DFT results

r2SCAN gives the oxygen vacancy with an added fluorine atom near the interface of amorphous Al₂O₃ deposited on β-Ga₂O₃(2̄01) (3.1 Å into the amorphous Al2O3 from interface 1) (remark: one site in one model; shallow levels aren't counted) a stable charge across the gap of β-Ga2O3 of 1 e.